Calculated properties

Q: What does HSE06 give for TiCr2 [Fd-3m] (+1% uniaxial strain along [111], other dimensions held)?
A: The lowest optical phonon at the zone centre (negative if imaginary) is 238.1 cm⁻¹.

Q: What does PBEsol give for hexagonal Mn3Ge [P63/mmc] (+1.6% biaxial strain in the (0001) plane)?
A: The lowest optical phonon at the zone centre (negative if imaginary) is 122.5 cm⁻¹.